Within PET-MAD-S 1.6 (machine-learned potential), cubic BaLaMg4 [F-43m, No. 216] is found to have a lowest zone-center optical phonon frequency (negative if imaginary) of 69.47 cm⁻¹.
Within DFT (PBEsol), Lu2ScAlO6 [R-3] (+1.5% shear strain between [1-100] and [0001]) is found to have a mean nearest-neighbour distance of 1.978 Å, a minimum first-shell distance around O of 1.898 Å and a longest O bond length in the first coordination shell of 2.399 Å.
Within PBE+D3(BJ), monoclinic InSe (+1.2% equibiaxial strain in (001)) is found to have a cell volume per atom of 25.9 Å³/atom.
Within rSCAN, trigonal AgCoNi [P3m1, No. 156] (remark: doubtful) is found to have a total magnetic moment per atom of 0.00 μB/atom.
Within DFT (PBEsol), Ba2LaTaO6 [R-3] (+1% biaxial strain in the (0001) plane) is found to have an elastic strain energy of 2.154 meV atom⁻¹ and an avg. in-plane stress (+ = tension) of 2.297 GPa.
Within HSE06@PBE, monoclinic Mo2Se7TeW2 [Cm, No. 8] is found to have a computed lowest direct band-gap energy E_dir of 1.583 eV.
orthorhombic GeSn [Pmna, No. 53] (+1% equibiaxial strain in (001)) was studied in DFT (r2SCAN), where its lattice parameter a equals 4.358 Å, its cell length b equals 8.806 Å, its c lattice constant equals 6.046 Å, its density equals 5.478 g/cc, its mean nearest-neighbour distance equals 2.578 Å and its minimum first-shell distance around Sn equals 2.664 Å.
When ITl (Cmcm) is measured, the band gap is 2.79 eV. yellow ITl was studied in HSE06@PBE, where its computed E_gap equals 2.53 eV.